{"compound": "CO adsorbed on hydroxylated monoclinic HfO2(-111), with 2.3 terminal OH and 2.3 bridging OH per nm²", "system": "coverage 0.76 per nm², intact", "method": "rev-vdW-DF2//r2SCAN+rVV10", "remark": "not checked against measurements", "ΔE_ads (negative means binding) [eV]": -0.54}
{"compound": "gaseous SiMe2(NH2)", "system": "name: amidodimethylsilicon", "method": "B2GP-PLYP-D3(BJ)//ωB97X-D3(BJ)", "remark": "not checked against measurements", "ionization energy without geometry relaxation [eV]": 6.77, "first adiabatic ionization energy [eV]": 5.64, "electron affinity at the fixed neutral geometry [eV]": 0.07, "AEA [eV]": 0.68, "anion vertical electron detachment energy (VEDE) [eV]": 1.42}
{"compound": "the reaction MoCl4* → MoCl3* + Cl* on Mo(110) precovered with 3.6 C2H5 per nm²", "system": "1.12 nm² cell", "method": "r2SCAN+rVV10//rev-vdW-DF2", "remark": "the same calculation in rev-vdW-DF2 missed its lab check on clean surfaces' barriers; it may split as it lands; further bonds break past the saddle", "Ea from the adsorbed reactant [eV]": 0.23}
{"compound": "otherwise clean Si(001)-(2×1) with one subsurface Ge atom directly below the reaction site", "system": "reaction H* + H* → H2(g) (recombinative desorption) at neighbouring atoms of two dimers in one row (Si-H and Si-H), 2.36 nm² surface cell", "method": "RPBE//r2SCAN+rVV10", "remark": "not checked against measurements; a bare dimer is flat rather than buckled in some state", "reaction energy to the separated products [eV]": 1.37, "surface reaction energy excluding product desorption [eV]": 1.93}
{"compound": "β-ZrF4(100) with one added ZrF4 unit", "system": "reaction Zr(acac)* + F* + Sn(acac)2(g) → Zr(acac)2* + SnF(acac)(g) at the added Zr atom (originally bonded to 6 F), 1.54 nm² surface cell", "method": "HSE06-D3(BJ)//r2SCAN+rVV10", "remark": "not checked against measurements", "reaction energy of ligand uptake [eV]": -0.84}
{"compound": "gas-phase reaction Rh(C5Me5)(cod) + H2 → RhH(cod) + C5Me5H", "system": "cod: 1,5-cyclooctadiene", "method": "r2SCAN-D4//PBE0-D3(BJ)", "remark": "not checked against measurements; the saddle lies below the separated products; oxidative addition wasn't searched", "enthalpy of activation, ΔH‡, at T = 298 K for a single step, with separated reactants as the zero of enthalpy [kJ mol⁻¹]": 152.7}
{"compound": "bare TiN(100)", "system": "reaction Sn(NMe2)4 → Sn(NMe2)3* + NMe2* (dissociative adsorption), 1.16 nm² cell", "method": "RPBE//r2SCAN+rVV10", "remark": "not checked against measurements", "product energy referenced to the separated reactants [eV]": -0.50, "ΔE_rxn from the separated reactants to the product, at the most favourable site found [eV]": -0.77}
{"compound": "InP(001)-2×2:H", "system": "neutral Al atom on In's site, one H per dimer, 1.39 nm² cell", "method": "rev-vdW-DF2//r2SCAN+rVV10", "remark": "r2SCAN+rVV10 missed its lab check", "segregation energy from the tenth atomic layer to the second atomic layer (negative if favourable) [eV]": 0.13, "segregation energy from the tenth atomic layer to the fourth atomic layer (negative if favourable) [eV]": -0.19, "segregation energy from the tenth atomic layer to the sixth atomic layer (negative if favourable) [eV]": 0.00, "segregation energy from the tenth atomic layer to the eighth atomic layer (negative if favourable) [eV]": -0.05}
{"compound": "1,3-diisopropyltriazene adsorbed on bare Cu(111)", "system": "coverage 0.67 × 10¹⁴ cm⁻², molecular state", "method": "r2SCAN+rVV10", "remark": "this method missed its lab check", "ΔE_ads (negative means binding) [eV]": -1.55}
{"compound": "solid C8H18Ge2 (SMILES [CH3][Ge]([CH3])([CH3])[C]#[C][Ge]([CH3])([CH3])[CH3])", "system": "molecular crystal, space group P21/c, Z = 2 in the primitive cell, hypothetical structure based on the Si analogue", "method": "r2SCAN-D4//rev-vdW-DF2", "remark": "the same calculation in rev-vdW-DF2 missed its lab check on differences between like compounds", "vibrationless sublimation energy Δ_subE at 0 K [kJ mol⁻¹]": 76.0, "molar sublimation enthalpy Δ_subH_m(298 K) [kJ mol⁻¹]": 69.5, "D4 term of the sublimation energy excluding zero-point and thermal effects [kJ mol⁻¹]": 49.5}
{"compound": "aqueous conversion of [Hf(C2H3O2)(OH)(H2O)4]²⁺ (pentagonal bipyramidal, singlet, ligand bound by 2 carboxyl O) to [Hf(C2H3O2)(OH)(H2O)5]²⁺ (pentagonal bipyramidal, singlet, ligand bound by 1 carboxyl O)", "system": "balanced by liquid water; ligand, in any protonation state: acetate", "method": "PBE0-D3(BJ)/SMD//B3LYP-D4 with no outer waters", "remark": "not checked against measurements", "change in standard Gibbs free energy at 25 °C [kJ mol⁻¹]": 14.1}
{"compound": "amorphous Ga2O3", "system": "O atom (bonded to 3 Ga; 3.62 Å from the defect) at an O vacancy holding one H (charge -1; as H on metal; the missing O was bonded to 3 Ga; nearest metals Ga at 1.1 Å, Ga at 1.6 Å, Ga at 2.5 Å, Ga at 3.1 Å and Ga at 3.4 Å)", "method": "HSE06 on r2SCAN geometries", "remark": "such values missed their lab check; a learned potential made the glass; metals trap two of the electrons, and in HSE06 such forms are almost never as stable as charge +1", "oxygen-17 quadrupolar coupling C_Q [MHz]": 6.15}
{"compound": "one Ta atom on free-standing pristine monolayer 1H-WSe2", "system": "where it lands", "method": "r2SCAN+rVV10", "QTAIM charge of Ta [e]": 0.72, "Hirshfeld atomic spin moment, Ta [μB]": 3.03, "total magnetization [μB]": 5, "shortest Ta–Se interatomic distance [Å]": 2.52, "shortest Ta–W interatomic distance [Å]": 3.20}
{"compound": "gas-phase HCl activation by Pt(CH3)2(CO) through oxidative addition to yield PtH(CH3)2Cl(CO)", "method": "PBE0-D3(BJ)//ωB97X-D3(BJ)", "remark": "the same calculation in ωB97M-V missed its lab check on activation energies", "activation enthalpy at 298 K relative to the separated reactants on the singlet surface [kJ mol⁻¹]": -9.4}
{"compound": "subsurface oxygen occupying an interstitial position in Ru(0001)", "system": "O coverage 5.2 atoms/nm² (3 per cell), most weakly bound atom at its most stable site 2.15–4.3 Å below the surface, the rest staying adsorbed", "method": "BEEF-vdW on rescaled rev-vdW-DF2 geometries", "remark": "the same calculation in rev-vdW-DF2 missed its lab check on pure metals", "ΔE vs. O(ads) [eV]": 3.71}
{"compound": "gas-phase reaction SbI3 → SbI2 + I", "method": "CCSD(T)//PBE0-D3(BJ)", "ΔH_diss(298 K) of the bond [kJ mol⁻¹]": 195.3}
{"compound": "amorphous In-Zn oxide (In:Zn = 1:3)", "system": "Zn atom (neighbours O at 1.89, 1.90, 2.11 and 2.26 Å; nearest metal Zn at 2.85 Å; 3.63 Å from the defect) at interstitial H (charge +1; as a hydroxyl; nearest metals Zn at 2.1 Å, Zn at 2.4 Å, In at 2.6 Å, In at 2.7 Å and Zn at 2.7 Å)", "method": "HSE06 ΔSCF on r2SCAN geometries", "remark": "not checked against measurements; a learned potential made the glass; includes a lasting rearrangement of the glass; without the cell's charged background, about 0.2 eV higher per unit of positive charge", "ΔEB(Zn 2p) with respect to the pristine-film Zn average [eV]": 0.67}
{"compound": "the aqueous cleavage of the Si-C bond of Si(OH)F2-CH2SiH3 (a cluster model of SiC or SiCO) by HF2⁻", "system": "3 further explicit waters, etchant at 1 mol/L, associative path", "method": "ωB97M-V/C-PCM//B3LYP-D4", "remark": "this method missed its lab check; B3LYP-D4 and ωB97M-V disagree, so the saddle may be misplaced", "effective activation Gibbs energy at 25 °C (maximum rise above the lowest preceding minimum, reactants included) [kJ mol⁻¹]": 113.1, "log10(k_Eyring/s⁻¹) per bond at 25 °C with 1 mol/L etchant": -7.0}
{"compound": "outward diffusion of O at the Al-terminated θ-CuAl2(001) surface", "system": "the most weakly bound atom of an adsorbed layer of 9.6 O atoms/nm² (7 per cell), with the others left on the surface, from its most stable site up to 2.15 Å deep to that on the surface", "method": "RPBE + harmonic transition-state theory on rescaled rev-vdW-DF2 geometries and vibrations", "remark": "not checked against measurements; the layer reconstructs the surface, and other reconstructions may be lower; a host atom moved far off its site; a whole plane shifted sideways, so it may depend on the slab's size", "log₁₀ rate constant (s⁻¹) at 200 °C": 5.1, "log₁₀ rate constant (s⁻¹) at 300 °C": 6.5, "log₁₀ rate constant (s⁻¹) at 400 °C": 7.5}
{"compound": "bixbyite In2O3", "system": "silver substituting for indium, charge 0, on the In site with 6 O at 2.13 to 2.23 Å, atom: O with 1 Ag at 2.00 Å and 3 In at 2.22 to 2.25 Å, 2.0 Å from the defect", "method": "PBEsol ΔSCF on r2SCAN geometries", "remark": "such values missed their lab check", "O 1s core-level shift relative to the perfect crystal [eV]": 0.23}
{"compound": "free-standing ZrO2 slab (parent phase: polar orthorhombic Pca21, orientation: (011), cation layers: 8)", "system": "c is the polar axis, NH on O sites at 1 per 38 Å² on each surface, faces assigned from the as-cleaved polarization", "method": "LDA on r2SCAN+rVV10 geometries", "remark": "not checked against measurements; the film left that phase as it relaxed, and what it became depends on the search; sensitive to the arrangement of H", "vacuum level offset ΔE_vac (positive polar face minus negative polar face) [eV]": 0.00}
{"compound": "p(2×2)-O/Ir(111) (0.25 ML, fcc hollow)", "system": "N atom (bonded to N and C) of intact adsorbed benzotriazole, coverage 0.98 × 10¹⁴ cm⁻²", "method": "RPBE ΔSCF on r2SCAN+rVV10 geometries", "remark": "not checked against measurements", "core-level N 1s binding-energy shift (relative to N bonded to N and C in gaseous benzotriazole, after adding the adsorbate-free surface's work function) [eV]": -0.87}
{"compound": "overlayer of CHC on Si-terminated Mo5Si3(110)", "system": "surface cell area 1.01 nm²", "method": "RPBE//rev-vdW-DF2", "remark": "not checked against measurements; the surface itself rearranges", "average formation energy per adsorbed species at 7.0 per square nanometre, relative to CH4 and H2 in the gas phase [eV]": 4.04, "average formation energy per adsorbed species at 8.0 per square nanometre, relative to CH4 and H2 in the gas phase [eV]": 4.11, "average formation energy per adsorbed species at 9.0 per square nanometre, relative to CH4 and H2 in the gas phase [eV]": 4.19, "average formation energy per adsorbed species at 9.9 per square nanometre, relative to CH4 and H2 in the gas phase [eV]": 4.30, "average formation energy per adsorbed species at 11.9 per square nanometre, relative to CH4 and H2 in the gas phase [eV]": 4.55}
{"compound": "a-InGaZnO (In:Ga:Zn = 1:2:1)", "system": "Ga atom (bonded to 5 O at 1.88 to 2.04 Å), defect-free, melt-quenched sample 2", "method": "r2SCAN with semicore states", "remark": "such values missed their lab check; a learned potential made the glass", "C_Q(⁷¹Ga) [MHz]": 8.7}
{"compound": "a-InGaZnO4 obtained at a quenching rate of 270 K ps⁻¹", "system": "O atom (bonded to 1 In and 3 Ga; 2.94 Å from the defect) at interstitial H (charge -1; as H on metal; nearest metals Zn at 1.6 Å, In at 1.9 Å, Zn at 2.9 Å, In at 3.1 Å and Ga at 3.2 Å)", "method": "DFT-r2SCAN", "remark": "not checked against measurements; a learned potential made the glass; usually not the lowest form at this charge; without the cell's charged background, about 0.2 eV higher per unit of positive charge; with the core hole its sign may differ", "O 1s binding energy shift in the initial-state approximation, relative to the O mean in the pristine film [eV]": -0.04, "defect-induced initial-state shift in the O 1s binding energy of the same atom [eV]": -0.01}
{"compound": "bare W(110)", "system": "MoCl5 adsorbed on a full inhibitor layer of 1,2,4-triazole (bound by triazole → C2H3N3*; 2.7 per nm²), less one molecule per cell,, 1.48 nm² cell", "method": "r2SCAN+rVV10", "remark": "not checked against measurements", "energy change on adsorption of the intact molecule (negative if bound) [eV]": -6.78}
{"compound": "adsorbed Cp layer on the Si-terminated TaSi2(10-12) surface", "system": "surface cell area 1.53 nm²", "method": "rev-vdW-DF2", "work function Φ at 0.7 nm⁻² [eV]": 4.48, "Δq_Bader per adsorbate (mean, negative for electron gain) at 0.7 nm⁻² [e]": -0.66, "work function Φ at 1.3 nm⁻² [eV]": 4.13, "Δq_Bader per adsorbate (mean, negative for electron gain) at 1.3 nm⁻² [e]": -0.68, "work function Φ at 2.0 nm⁻² [eV]": 4.08, "Δq_Bader per adsorbate (mean, negative for electron gain) at 2.0 nm⁻² [e]": -0.66}
{"compound": "yttrium substituted on the zirconium site at the 180° domain wall on (010) in ferroelectric Pca2_1 ZrO2", "system": "locally Pbca boundary, tetragonal motif reversed, polar layers not offset, defect with charge -1 at (0, 0, 0) in the paraelectric parent cell, 54 Å² of boundary per defect, boundary motion via O ions crossing the metal-atom plane", "method": "r2SCAN+rVV10", "remark": "not checked against measurements; uncorrected for its images' field, which can attract the wall", "barrier to the wall stepping through the defect in the more favourable direction [eV]": 0.719, "migration barrier for the domain-wall step through the defect, harder direction [eV]": 0.752, "maximum cumulative energy rise as the domain wall passes the defect, easier direction [eV]": 0.719, "overall barrier to wall passage through the defect, higher-barrier direction [eV]": 0.752}
{"compound": "ZrO2 (polar orthorhombic Pca2₁) doped with Be on 3.12% of the cation sublattice and charge-balanced by vacancies on 1.56% of O sites", "system": "(111) film, εxx = εyy = +2%, single SQS cell (Zr31BeO63)", "method": "DFT-PBEsol", "remark": "not checked against measurements", "calculated energy band gap (counting any defect levels) [eV]": 3.70}
{"compound": "isolated neutral F–Kr diatomic system", "system": "lowest potential curve found, separated-atom asymptote set to zero", "method": "scalar-relativistic PBE0", "remark": "not checked against measurements", "E_int at R = 1.6 Å [eV]": 3.165, "E_int at R = 1.8 Å [eV]": 1.091, "E_int at R = 2 Å [eV]": 0.248, "E_int at R = 2.2 Å [eV]": -0.039, "E_int at R = 2.4 Å [eV]": -0.103}
{"compound": "gas-phase reaction WOCl4 + H2O → WOCl3(OH) + HCl", "method": "PBE0-D3(BJ)", "remark": "not checked against measurements", "reaction enthalpy change, ΔH_rxn (298 K) [kJ mol⁻¹]": 5.8, "ΔrS(298 K, 1 bar) [J/(mol K)]": 10}
{"compound": "amorphous In-Zn oxide (In:Zn = 1:1)", "system": "O atom (neighbours Zn at 1.94 Å (which has 4 O), In at 2.09 Å (5 O), In at 2.24 Å (6 O), Zn at 2.27 Å (4 O); 1.68 Å from the defect) at an O vacancy (charge +2; the missing O was bonded to 1 In and 3 Zn; nearest metals Zn at 1.9 Å, In at 2.1 Å, Zn at 2.2 Å, Zn at 3.1 Å and Zn at 3.2 Å)", "method": "DFT-r2SCAN", "remark": "not checked against measurements; a learned potential made the glass; without the cell's charged background, about 0.2 eV higher per unit of positive charge; with the core hole its sign may differ", "O 1s binding energy shift in the initial-state approximation, relative to the O mean in the pristine film [eV]": 0.76, "defect-induced initial-state shift in the O 1s binding energy of the same atom [eV]": 0.76}